Calculated properties

| formula | space group | case | functional | remark | result |
|---|---|---|---|---|---|
| LaYO3 (lanthanum yttriate) | P3m1, #156 | (10-10) biaxial strain, ε = -1.5% | DFT-r2SCAN | - | strain energy 2.328 meV atom⁻¹; mean in-plane stress σ_∥ (positive = tensile) -1.580 GPa |
| MnFeCo2Ni4 | Pmm2, #25 | +2.4% [001] uniaxial strain | MACE-MPA-0 (machine-learned potential) | - | strain energy 3.548 meV atom⁻¹; σ (uniaxial, tension positive) 4.302 GPa |
| PtCu3Al4 | P4/mmm, #123 | under biaxial strain of +3% in the (001) plane, other dimensions fixed | PET-MAD-S 1.6 (machine-learned potential) | - | strain energy 17.19 meV atom⁻¹; mean in-plane stress σ_∥ (positive = tensile) 6.452 GPa |
| As2Te3 (arsenic(III) telluride) | C2/m, #12 | +1.6% [100] uniaxial strain | r²SCAN+rVV10 | - | strain energy 0.782 meV atom⁻¹; σ (uniaxial, tension positive) 0.513 GPa |
| PtPdNi2 | C2/m, #12 | +2% [100] uniaxial strain | EAM (force field) | - | strain energy 3.165 meV atom⁻¹; σ (uniaxial, tension positive) 3.888 GPa |
| In5P3As2 | I-4m2 | +1% uniaxial strain along [100], other dimensions held | GFN1-xTB (tight binding) | - | strain energy 0.756 meV atom⁻¹; σ (uniaxial, tension positive) 0.923 GPa |
| ordered PtGe0.5Si0.5 | Pmn21, #31 | under biaxial strain of +2% in the (010) plane, other dimensions fixed | PW91 | doubtful: it includes the strain energy of another functional's geometry | strain energy -15.17 meV atom⁻¹ |
| ordered SnS0.5Se1.5 | C2/m, #12 | (100) biaxial strain, ε = +1% | PBE+D3(BJ) | - | strain energy 1.801 meV atom⁻¹; mean in-plane stress σ_∥ (positive = tensile) 1.136 GPa |
| Hg4ZnS5 | R3m | -0.8% biaxial strain in the (10-10) plane | DFT-PBE | - | strain energy 0.783 meV atom⁻¹; mean in-plane stress σ_∥ (positive = tensile) -0.618 GPa |
| ordered Ga0.5Al0.5N | P3m1, #156 | (0001) biaxial strain, ε = -2% | PET-OMAD-S (machine-learned potential) | - | strain energy 12.06 meV atom⁻¹; mean in-plane stress σ_∥ (positive = tensile) -9.073 GPa |
| Hf3ZrSe8 | - | sheet, +1.5% biaxial strain in its plane | DFT-PBE | - | strain energy 4.432 meV atom⁻¹; mean in-plane 2D stress (positive = tensile) 1.149 N/m |
| ilmenite-type lithium metaniobate | R-3, #148 | (0001) biaxial strain, ε = +2.4% | DFT-PBEsol | - | strain energy 12.20 meV atom⁻¹; mean in-plane stress σ_∥ (positive = tensile) 7.109 GPa |